We ran HSE03 on the (110) surface of TiRhCu in I4mm (8.9 Å film) and found that its N(E) within ~0.2 eV of E<sub>F</sub> is 0.572 states/eV per atom. When a (010) slab of V<sub>4</sub>Ni<sub>2</sub>P<sub>3</sub> (about 10 Å thick ({10-10} on the underlying hexagonal axes)) is calculated with hybrid DFT (HSE06), the N(E) within ~0.2 eV of E<sub>F</sub> is 0.460 states/eV per atom. We ran r2SCAN+SOC on a (110)-oriented surface of Hf<sub>2</sub>CN in P4/nmm (6.8 Å film) and found that its N(E) within ~0.2 eV of E<sub>F</sub> is 0.201 states/eV per atom. We ran DFT-PBEsol on CoPd<sub>2</sub>Ni in R3m and found that its N(E) within ~0.2 eV of E<sub>F</sub> is 1.294 states/eV per atom, its spin polarization around the Fermi energy is -72.62 % and its largest local magnetic moment (spin contribution) is 1.971 Bohr magnetons. When a (010) film of Ca3YZr2N6 (about 10 Å thick ({11-20} on the underlying hexagonal axes), with Cd for the outermost Ca) is calculated with DFT-PBEsol, the N(E) within ~0.2 eV of E<sub>F</sub> is 0.695 states/eV per atom. We ran hybrid DFT (HSE06) on a (100)-oriented surface of CaIr<sub>2</sub>GaSi in P4/nmm (8.2 Å film) and found that its N(E) within ~0.2 eV of E<sub>F</sub> is 0.303 states/eV per atom. We ran WC on the (110) surface of Sr2Au2Bi in Cmmm (13.5 Å film) and found that its N(E) within ~0.2 eV of E<sub>F</sub> is 0.318 states/eV per atom. When the (100) surface of Mg3Si2 in P43212 (10.4 Å film) is calculated with DFT-PBEsol, the N(E) within ~0.2 eV of E<sub>F</sub> is 0.324 states/eV per atom. When Zr3VIn2C2 in P3m1 is calculated with r2SCAN+D3(BJ)-ATM, the N(E) within ~0.2 eV of E<sub>F</sub> is 0.377 states/eV per atom. When a (100)-oriented surface of W<sub>7</sub>Ag in Cmmm (4.7 Å film) is calculated with DFT (r2SCAN), the N(E) within ~0.2 eV of E<sub>F</sub> is 0.689 states/eV per atom. When a (010)-oriented surface of La<sub>5</sub>NS<sub>4</sub> in R-3m (7.9 Å film) is calculated with hybrid DFT (HSE06), the N(E) within ~0.2 eV of E<sub>F</sub> is 0.485 states/eV per atom. When a (110)-oriented surface of Rh<sub>3</sub>CoGa<sub>4</sub> in P4/mmm (4.2 Å film) is calculated with DFT-PBEsol, the N(E) within ~0.2 eV of E<sub>F</sub> is 0.910 states/eV per atom, the spin polarization around the Fermi energy is -34.04 % and the largest local magnetic moment (spin contribution) is 1.127 Bohr magnetons. When a (001)-oriented surface of NbPtGe in Pnma (7.5 Å film) is calculated with TM, the N(E) within ~0.2 eV of E<sub>F</sub> is 0.731 states/eV per atom. We ran BEEF-vdW on a (10-10)-oriented surface of HfTiGe in P-62m (18.2 Å film) and found that its N(E) within ~0.2 eV of E<sub>F</sub> is 0.810 states/eV per atom. We ran hybrid DFT (HSE06) on Pt2AuSn4 in R-3m and found that its N(E) within ~0.2 eV of E<sub>F</sub> is 0.272 states/eV per atom. When YAuSi in P-6m2 is calculated with MS1, the N(E) within ~0.2 eV of E<sub>F</sub> is 0.485 states/eV per atom and the ⟨v<sub>F</sub>⟩ is 5.522 10⁵ m/s. We ran hybrid DFT (HSE06) on the (001) surface of La2Rh2Zn in C2/c (11.5 Å film) and found that its N(E) within ~0.2 eV of E<sub>F</sub> is 0.486 states/eV per atom. We ran DFT-PBEsol on a (100)-oriented surface of NbIr<sub>2</sub>Cu in I4/mmm (5.9 Å film) and found that its N(E) within ~0.2 eV of E<sub>F</sub> is 0.975 states/eV per atom. We ran DFT (r2SCAN) on a (11-20)-oriented surface of Pt<sub>2</sub>Cu<sub>3</sub>Al<sub>2</sub> in R3m (5.5 Å film) and found that its N(E) within ~0.2 eV of E<sub>F</sub> is 0.365 states/eV per atom. When a (010)-oriented surface of Sc<sub>5</sub>ZrP<sub>6</sub> in C2/m (16.7 Å film) is calculated with r2SCAN+SOC, the N(E) within ~0.2 eV of E<sub>F</sub> is 0.197 states/eV per atom. When the (110) surface of TiTa2NbC4 in P4mm (11.0 Å film) is calculated with r2SCAN+SOC, the N(E) within ~0.2 eV of E<sub>F</sub> is 0.355 states/eV per atom. We ran DFT-PBEsol on a (100)-oriented surface of AuSnBi<sub>2</sub> in Pmmn (5.9 Å film) (remark: doubtful) and found that its N(E) within ~0.2 eV of E<sub>F</sub> is 0.535 states/eV per atom. When the (10-11) surface of ZrTi6Sb6 in P6/mmm (8.6 Å film) is calculated with vdW-DF2, the N(E) within ~0.2 eV of E<sub>F</sub> is 0.931 states/eV per atom. When the (110) surface of MnPdGa2 in P4/mmm (3.9 Å film) is calculated with hybrid DFT (HSE06), the N(E) within ~0.2 eV of E<sub>F</sub> is 0.389 states/eV per atom, the spin polarization around the Fermi energy is -20.01 % and the largest local magnetic moment (spin contribution) is 4.113 Bohr magnetons. We ran DFT (r2SCAN) on FeNi<sub>5</sub> in P4/mmm and found that its N(E) within ~0.2 eV of E<sub>F</sub> is 0.948 states/eV per atom, its spin polarization around the Fermi energy is -72.42 %, its shear modulus (VRH average) is 100.7 GPa, its modulus of elasticity (Hill average) is 260.6 GPa, its C11 is 387.0 GPa and its C12 is 84.23 GPa. We ran hybrid DFT (HSE06) on a (010) film of Ni5Al (about 11 Å thick ({110} on the underlying cubic axes), with Co for the outermost Ni) and found that its N(E) within ~0.2 eV of E<sub>F</sub> is 0.284 states/eV per atom, its spin polarization around the Fermi energy is -28.26 % and its largest local magnetic moment (spin contribution) is 2.004 Bohr magnetons. We ran DFT (r2SCAN) on a (010)-oriented surface of titanium monosilicide (TiSi) in Cmmm (6.2 Å film) and found that its N(E) within ~0.2 eV of E<sub>F</sub> is 0.700 states/eV per atom. When VWAsP in Pmn2<sub>1</sub> is calculated with r2SCAN+D3(BJ)-ATM, the N(E) within ~0.2 eV of E<sub>F</sub> is 0.574 states/eV per atom. When SrPt<sub>2</sub>SnAs in P2<sub>1</sub>/m is calculated with OFR2, the N(E) within ~0.2 eV of E<sub>F</sub> is 0.463 states/eV per atom. We ran DFT (r2SCAN) on the (001) surface of V in Pm-3n (8.9 Å film) and found that its N(E) within ~0.2 eV of E<sub>F</sub> is 1.397 states/eV per atom. We ran DFT (r2SCAN) on a (10-11)-oriented surface of Nb<sub>6</sub>Ni<sub>7</sub> in R-3m (8.2 Å film) and found that its N(E) within ~0.2 eV of E<sub>F</sub> is 1.102 states/eV per atom. We ran TM on a (001)-oriented surface of Au<sub>3</sub>Ag<sub>2</sub>In in P2/m (12.8 Å film) (remark: doubtful: the k-mesh, or the interpolation on it, may be too coarse) and found that its N(E) within ~0.2 eV of E<sub>F</sub> is 0.276 states/eV per atom.